formula; case; functional; remark; ω_harm [cm⁻¹]
α-cristobalite SiO₂(101) slab bearing 4.9 single silanols (≡Si-OH) per square nanometer of surface; band of the Hf-O stretch of OH bonded to Hf (one mode per cell) at the reacting site after the step Hf-O-H* + Hf(NMe2)4 → Hf-O-Hf(NMe2)3* + HNMe2 (earlier: HfCl4 binds at O-H and loses Cl as HCl, then H2O replaces the grafted group's Cl with OH, releasing HCl (three times)), lateral cell size 1.6 nm²; rev-vdW-DF2; "such values missed their lab check in r2SCAN+rVV10; the product may have lower forms; less sure, as it couples to atoms that were held"; 608